First-principles data

We ran r2SCAN+rVV10 on Tl2Ag2HfSe4 in C2/m and found that its mean atoms-in-molecules (AIM) basin volume for Tl is 29.1 Å³, its mean atoms-in-molecules (AIM) basin volume for Ag is 18.3 Å³, its mean atoms-in-molecules (AIM) basin volume for Hf is 13.7 Å³ and its mean atoms-in-molecules (AIM) basin volume for Se is 28.5 Å³. We ran r2SCAN+rVV10 on elpasolite Cs$_2$NaYBr$_6$ and found that its mean atoms-in-molecules (AIM) basin volume for Cs is 40.8 Å³, its mean atoms-in-molecules (AIM) basin volume for Na is 8.8 Å³, its mean atoms-in-molecules (AIM) basin volume for Y is 14.3 Å³ and its mean atoms-in-molecules (AIM) basin volume for Br is 41.2 Å³. We ran r2SCAN+rVV10 on K$_2$NaGaAs$_2$ in Ibam, #72 and found that its mean atoms-in-molecules (AIM) basin volume for K is 23.7 Å³, its mean atoms-in-molecules (AIM) basin volume for Na is 9.8 Å³, its mean atoms-in-molecules (AIM) basin volume for Ga is 16.7 Å³ and its mean atoms-in-molecules (AIM) basin volume for As is 43.3 Å³. When Ta$_2$PdS$_5$ in C2/m, #12 is calculated with r2SCAN, the mean atoms-in-molecules (AIM) basin volume for Pd is 17.4 Å³, the mean atoms-in-molecules (AIM) basin volume for Ta is 12.2 Å³ and the mean atoms-in-molecules (AIM) basin volume for S is 22.4 Å³.